Simulation summary

| Crystal | Symmetry | Case | Method | Remark | Substitution energy [eV] |
|---|---|---|---|---|---|
| SnSi7 | Pmm2 | As substituting for Si (site 4 of 7), 1 in 28 | r2SCAN | - | 0.46 |
| chalcopyrite CuBSe2 | I-42d | Sn at the Cu position (SnCu), substitution level 1/8 | HSE06 | doubtful: it includes the strain energy of another functional's geometry | 3.90 |
| CaF2-type CoSi2 | - | Be at the Si position (BeSi), substitution level 1/32 | HSE06 | doubtful | 1.41 |
| zirconium titanium vanadium nitride (ZrTi2V2N5) | R-3m | S at the N position (S_N) (next to 6 V), substitution level 1/20 | vdW-DF2 | doubtful: it includes the strain energy of another functional's geometry | 0.20 |
| GaAl5PAs5 | Pmm2 | Si at the P position (SiP), substitution level 1/4 | r2SCAN | - | 2.37 |
| CsHS | I4/m | Cl at the S position (ClS), substitution level 1/8 | r2SCAN | - | 1.01 |
| barium magnesium ruthenium oxide (Ba2MgRuO6) | Fm-3m | Sn at the Mg position (SnMg), substitution level 1/4 | HSE06 | not the ground state; doubtful: the run may have ended in a false, metastable or unconverged electronic or spin state | -0.94 |
| ZnIn2SSe3 | P1 | Sb substituting for Se (site 2 of 3), 1 in 15 | HSE06 | doubtful: it includes the strain energy of another functional's geometry | 2.00 |
| 1T-NbS2 | - | O at the S position (OS), substitution level 1/18 | SevenNet-0 (machine-learned potential) | doubtful: it includes the strain energy of another functional's geometry | -2.32 |
| intermetallic Mn3Co4Pt | P-4m2 | Ru at the Co position (RuCo) (site 2 of 3), substitution level 1/16 | SevenNet-l3i5 (machine-learned potential) | - | 0.46 |
| indium telluride (In3Te4) | R-3m | Pb at the In position (PbIn) (site 1 of 2), substitution level 1/12 | LDA | doubtful: it includes the strain energy of another functional's geometry | 0.18 |
| pyrochlore In2Si2O7 | - | As at the O position (AsO) (4-fold site), substitution level 1/28 | HSE06 | doubtful: it includes the strain energy of another functional's geometry | 9.36 |
| La8As3PS4 | R-3m | Se at the S position (SeS) (site 2 of 2), substitution level 1/8 | PBEsol | - | 0.41 |
| KInGe2O6 | C2/c | P at the O position (PO) (site 2 of 3), substitution level 1/24 | r2SCAN | - | 5.52 |
| weberite-type Ag2Te2O7 | - | Nb at the Te position (NbTe) (site 2 of 2), substitution level 1/8 | r²SCAN+SOC | doubtful: it includes the strain energy of another functional's geometry | -6.94 |
| magnesium carbide (Mg2C3) | C2/m | W at the Mg position (WMg), substitution level 1/16 | r2SCAN | - | 3.18 |
| Sr2Pt6BSb | R-3m | Ga at the B position (GaB), substitution level 1/4 | HSE06 | doubtful | 1.37 |
| Ga5AlP2As4 | Pmm2 | Ge at the Ga position (GeGa) (site 4 of 5), substitution level 1/10 | PBEsol | - | 1.40 |
| strontium rhodium palladium phosphide (SrRhPdP2) | I-4m2 | Zn at the Pd position (ZnPd), substitution level 1/5 | PBEsol | - | 0.86 |
| strontium silver copper antimonide (Sr2AgCu3Sb4) | C222 | Ba at the Sr position (BaSr), substitution level 1/6 | PBEsol | - | -0.23 |
| Sn3Ge2S5Se5 | P1 | P substituting for S (site 2 of 5), 1 in 10 | r²SCAN+D3(BJ) | - | 2.07 |
| NaAg2TlSe2 | P-3m1 | As substituting for Se, 1 in 18 | r²SCAN+D4+SOC | doubtful: it includes the strain energy of another functional's geometry | 1.37 |
| magnesium zinc oxide (MgZnO2) | P2/m | Se at the O position (SeO) (next to 4 Mg and 2 Zn), substitution level 1/16 | r²SCAN+D3(BJ) | - | 6.36 |
| MgRh2PtB | P4/mmm | P substituting for B, 1 in 8 | r2SCAN | - | 0.54 |
| rubidium calcium bromide (Rb2CaBr4) | C2/m | Te at the Br position (TeBr) (next to 2 Ca), substitution level 1/20 | MACE-MPA-0 (machine-learned potential) | - | 2.32 |
| magnesium lead selenide (MgPb2Se3) | P-3m1 | Cl at the Se position (ClSe) (site 3 of 4), substitution level 1/18 | r²SCAN+rVV10 | - | -0.27 |
| magnesium zinc oxide (Mg5Zn3O8) | P2/m | Li at the Mg position (LiMg) (site 2 of 3), substitution level 1/10 | r2SCAN | - | 3.49 |
| potassium gold silver oxide (K2AuAgO4) | Pm | Hg at the Ag position (HgAg), substitution level 1/4 | HSE06 | doubtful: two programs disagree under PBEsol | 0.15 |
| rubidium manganese chloride (Rb2MnCl4) | I4/mmm | O at the Cl position (OCl) (next to 1 Mn), substitution level 1/16 | r2SCAN | - | 1.57 |
| intermetallic TaNb3W3Mo | R3m | vanadium at the Ta position, substitution level 1/4 | PBEsol | - | 0.16 |
| zinc vanadium oxide (ZnV2O4) | I41/amd | Mg at the vanadium position (Mg_V), substitution level 1/8 | optPBE-vdW | doubtful: it includes the strain energy of another functional's geometry | -1.35 |
| FeSi-type RuSi | P213 | Pd at the Si position (PdSi), substitution level 1/16 | r2SCAN | - | 3.04 |